{"formula": "orthorhombic Ca₃S₃SrTe", "sg": "#38", "xc": "DFT-r2SCAN", "mean interatomic distance between tellurium and its 6 nearest neighbouring atoms [Å]": 3.083}
{"formula": "monoclinic SrCa₂PbTe₄ (strontium calcium lead telluride)", "sg": "#10", "xc": "DFT-r2SCAN", "mean interatomic distance between tellurium and its 6 nearest neighbouring atoms [Å]": 3.256}